DFT results

VRe$_4$C$_3$ [P$\bar{6}$m2, No. 187] by r2SCAN => mean atomic volume 10.9 Å3/atom
LuNi [Pnma, No. 62] by r²SCAN, from the Fermi surface => mean free-carrier plasma frequency ω$_{pl}$ 4.00 eV
Sc$_2$Rh$_3$Al$_9$ [C2/c, No. 15] by r2SCAN => transport spin polarization (negative if minority spins dominate) 0.00 %, ħω_p (minimum over directions) 2.28 eV, largest plasma energy ħω_p along any direction 3.72 eV, resistivity × mean free path (ρλ) 21.8 10⁻¹⁶ Ω m², (ρλ)_min (best transport axis) 17.4 10⁻¹⁶ Ω m², (ρλ)_max (worst axis) 36.5 10⁻¹⁶ Ω m²
Al$_{13}$O$_9$ [Pmc2$_1$, No. 26] by r²SCAN+rVV10 => calculated band gap E$_g$ 0.00 eV
LuOI(001) [P4/nmm, No. 129] by r2SCAN => surface energy σ 0.03 J/m²
Nb10C7 [C2/m] by r2SCAN => elastic shear modulus 137 GPa, elastic modulus (E) 345 GPa
Ge$_{12}$Si$_{12}$O$_{47}$Se [P1, No. 1] by HSE06 => calculated band gap with SOC 4.36 eV
Ti$_3$ON$_3$(111) [Pm$\bar{3}$m, No. 221] by r²SCAN+rVV10 => surface energy σ 0.69 J/m²
TiNbGaGe$_3$(10$\bar{1}$) [C2, No. 5] by r2SCAN => E$_{vac}$ − E$_F$ 4.31 eV
Y$_5$W$_4$Mo$_2$O$_{26}$ [P$\bar{1}$, No. 2] by r²SCAN+U => elastic modulus (E) 87 GPa
Mn2Al3Si2 [Cm] by r2SCAN => mean atomic volume 13.2 Å3/atom
HfTi$_2$Mo$_3$C$_6$ [P6$_3$/mcm, No. 193], isolated Cu impurity by r2SCAN => ΔH$_{sol}$(Cu) 3.31 eV, enthalpy of dissolution per Cu atom at saturation 3.31 eV, V(cell with one Cu solute) − V(pristine cell) -4.5 Å3, ΔH$_{sol}$(saturation) − ΔH$_{sol}$(elemental reference) 0.00 eV
Heusler Ru$_2$TiSn [Fm$\bar{3}$m, No. 225] by HSE06 => calculated band gap E$_g$ 0.67 eV
tetragonal Mo$_2$B(101) by r2SCAN => E$_{vac}$ − E$_F$ 4.02 eV
Hg$_5$Cd$_{11}$P$_{32}$ [P1, No. 1] by r²SCAN+rVV10 => elastic shear modulus 30 GPa, elastic modulus (E) 79 GPa
Na2Y14IrO14I14Br5 [P-1] by r2SCAN => density ρ 4.96 g/cm³, E$_{coh}$ per atom 5.27 eV per atom
HfPt$_6$Sn [P4/mmm, No. 123] by r2SCAN => elastic shear modulus 85 GPa, elastic modulus (E) 226 GPa
Cs2NaTaTe4 [I-42m] by r²SCAN+rVV10 => density ρ 5.01 g/cm³, energy relative to the most stable decomposition products 40 meV/atom, E$_{coh}$ per atom 3.55 eV per atom
Ac$_4$Be$_3$O$_9$ [P2$_1$, No. 4] by PBE0 => PBE0 band gap 5.72 eV
CdPdF$_6$ [R$\bar{3}$, No. 148] by r²SCAN+rVV10 => density ρ 5.30 g/cm³, E$_{coh}$ per atom 3.25 eV per atom; vs measured: density = 5.16 g/cm³ (LiSbF6 type, X-ray)
half-Heusler FeTiTe by DD-r²SCANH with spin-orbit coupling => minimum direct energy gap less the fundamental gap with the dielectric-dependent hybrid DD-r²SCANH 0.49 eV
BaSc4Os2SnGe [P4/nmm], (001) surface by r2SCAN => surface energy σ 0.22 J/m²
Ca$_2$YB$_2$N$_4$Cl [P$\bar{3}$m1, No. 164] by r2SCAN => density ρ 2.91 g/cm³, energy relative to the most stable decomposition products 47 meV/atom, E$_{coh}$ per atom 5.79 eV per atom
CeCoO$_4$ [I4$_1$/a, No. 88] by r²SCAN+U => elastic shear modulus 50 GPa, elastic modulus (E) 135 GPa